Calculated properties

PBEsol ΔSCF on r2SCAN geometries predicts that the Ga$_{\mathrm{Al}}$-N$_{\mathrm{O}}$ associate in alpha-aluminum(III) oxide (charge -1, atom: N with 3 Al at 1.82 to 1.90 Å and 1 Ga at 1.83 Å, part of the defect) (remark: such values missed their lab check) has a N 1s BE shift referenced to the nitrogen-on-oxygen defect with charge -1 of 0.37 eV. r2SCAN+rVV10 gives the reaction MoCl5 → MoCl4* + Cl* at a full inhibitor layer of 1-hexyne (bound by BuCCH → C6H9* + ½ H2; 5.9 per nm²), less one molecule per cell, on clean (110) surface of molybdenum (1.54 nm² periodic slab model) (remark: not checked against measurements; other bonds change too; the inhibitors move aside, over an unknown barrier) an energy of the adsorbed products relative to the separated reactants of -2.17 eV. transition-state theory on RPBE//r2SCAN+rVV10 predicts that the reaction NH3(g) → NH2* + H* (dissociative adsorption; NH2 goes to the Si atom and H to the C atom) at an atom of a step's edge and a top atom bonded to it (bare Si and bare C) on otherwise H-passivated 4H-SiC(000-1) surface with bilayer-high steps (2.62 nm² simulation cell) (remark: r2SCAN+rVV10 missed its lab check on barriers) has a log10 of the reaction rate per free site in s⁻¹ from the gas at 1 Torr and 1350 °C of 2.9, a log10 of the reaction rate per free site in s⁻¹ from the gas at 1 Torr and 1600 °C of 2.9, a log10 of the rate coefficient in s⁻¹ for crossing the barrier out of the adsorbed state at 1100 °C of 11.6, a log10 of the rate coefficient in s⁻¹ for crossing the barrier out of the adsorbed state at 1350 °C of 11.8 and a log10 of the rate coefficient in s⁻¹ for crossing the barrier out of the adsorbed state at 1600 °C of 12.0. r²SCAN gives Nb$_{\mathrm{Ga}}$ in beta-gallium sesquioxide (most favourable atomic arrangement for each defect charge) (remark: not checked against measurements) a trace of the relaxation volume tensor for q = +2, E$_{F}$ at the VBM of 5.7 Å^3, a trace of the relaxation volume tensor for q = +2, E$_{F}$ at the CBM of 20.1 Å^3, a slope of defect formation energy vs. (001) biaxial tensile strain, charge state +2, Fermi level at VBM of -73 meV/% and a first derivative of the defect formation energy with respect to tensile strain, [100] uniaxial stress, q = +2, Fermi level pinned at the top of the valence band of 9 meV/%. HSE06 ΔSCF on r2SCAN geometries gives a Zn atom (with a share of the trapped electrons; neighbours O at 2.02, 2.04 and 2.13 Å; nearest metal In at 2.61 Å; 1.7 Å from the defect) at an O vacancy holding one H (charge -1; as H on metal; the missing O was bonded to 3 In and 1 Zn; nearest metals Zn at 1.7 Å, In at 2.0 Å, In at 2.3 Å, In at 2.3 Å and Zn at 3.0 Å) in InGaZnO$_{4}$ (amorphous) (remark: not checked against measurements; a learned potential made the glass; it may ionize in a larger cell; metals trap two of the electrons, and in HSE06 such forms are almost never as stable as charge +1; without the cell's charged background, about 0.2 eV higher per unit of positive charge) a zinc 2p core-level binding energy minus its mean value in the film without defects of -0.21 eV. RPBE//r2SCAN+rVV10 predicts that the reaction O-SiH3* + NH3 → O-SiH2(NH2)* + H2 (co-reactant's ligand exchange; following O-H* + SiH3(NiPr2) → O-SiH3* + HNiPr2; the grafted Si is bonded to one O of the surface) on alpha-cristobalite SiO$_{2}$ (101) surface, single silanol coverage 4.9 /nm² (1.63 nm² simulation cell) (remark: not checked against measurements) has a binding energy before reaction (negative if bound) of -0.40 eV, a reaction energy from separated reactants to separated products of -0.59 eV, a reaction energy from separated reactants to adsorbed products, before desorption of -0.58 eV and an energy needed to release the adsorbed product into the gas phase of -0.01 eV. PBE0-D3(BJ)//ωB97X-D3(BJ) predicts that the gas-phase dissociative electron attachment e⁻ + Ti(NH2)(NMe2) → Ti(NMe2)⁻ + NH2 (remark: not checked against measurements; a structure keeps a stray imaginary mode) has a thermochemical threshold at 0 K of 3.40 eV. PBEsol on HSE06 geometries predicts that Os$_{\mathrm{i}}$ in diamond cubic elemental silicon [No. 227] (charge 0, spin 1, about Td symmetry, nucleus: Si with 4 Si at 2.36 Å, 6.08 Å from the atom with the most spin, mean of 24 alike) has a Voronoi spin population of the atom of 0.006 electrons. rev-vdW-DF2 gives the reaction Ru(PhEt)(chd)* + O* → Ru(PhEt)* + cyclo[CH(O)CH2CH2CHCHCH]* on Ru(10-15) (PhEt: ethylbenzene, chd: 1,3-cyclohexadiene) (remark: this method missed its lab check; a bond is so stretched that an adsorbate may be little more than its pieces; the barrier may be far too high, as the path may not begin at the reactant's lowest pose; the path may not begin at the reactant's pose; DFT didn't follow the whole path) a transition-state energy relative to the separately adsorbed reactants of 3.33 eV. r²SCAN predicts that Co interstitial in a-TiO$_{2}$ (averaged over the lowest-energy site in each cell) (remark: not checked against measurements; a learned potential made the glass) has a (+3/+2) triple donor level above the valence band of 1.13 eV. LAK on r2SCAN geometries gives a Ga atom (neighbours O at 1.79, 1.87, 1.87 and 1.90 Å; nearest metal Ga at 3.03 Å; 4.38 Å from the defect) at an O vacancy (charge +1; the missing O was bonded to 1 In, 1 Ga and 2 Zn; nearest metals Ga at 1.8 Å, Zn at 2.2 Å, In at 2.5 Å, Zn at 2.6 Å and Zn at 3.2 Å) in amorphous In-Ga-Zn oxide (In:Ga:Zn = 1:1:4) (remark: a learned potential made the glass; this form is never the stable one in HSE06) an integrated s spin density within the atom's PAW sphere of 0.006 electrons, an α minus β p-electron population in the atom's PAW sphere of 0.006 electrons and a d component of the site-projected spin magnetisation (PAW sphere) of 0.002 electrons. HSE06 + one-dimensional multiphonon theory gives Na$_{\mathrm{Hf}}$ in monoclinic hafnium(IV) oxide (N↑ − N↓ equivalent to 3 μB at q = +2 and 2 μB at q = +1) (remark: the spin is unsure; the same atoms are lower as another defect; the host also self-traps holes; such values missed their lab check badly, and real capture can be far faster) a direct multiphonon-emission cross section for valence-band hole capture at room temperature, q = +1 of 1e-18 cm², a direct multiphonon-emission cross section for valence-band hole capture at 150 K, q = +1 of 1.6e-20 cm², a direct multiphonon-emission cross section for valence-band hole capture at 450 K, q = +1 of 7.3e-18 cm², a nonradiative hole capture coefficient at room temperature, direct multiphonon emission, for a centre initially in charge state +1 of 6.6e-12 cm³/s and an apparent activation energy E$_{σ}$ for hole capture at charge +1, from the cross-section near 300 K of 0.14 eV.